[rev-vdW-DF2] CH3CHI on (CH3)3CN/Mo(110) at a precoverage of 2.9 (CH3)3CN/nm², 1.75 nm² of surface per periodic cell: shortest I-Mo distance (adsorbate I, surface Mo) = 2.81 Å, largest C-H bond length inside the adsorbate = 1.11 Å, C-C bond length of the adsorbed species = 1.50 Å, adsorbate C–I bond length = 2.29 Å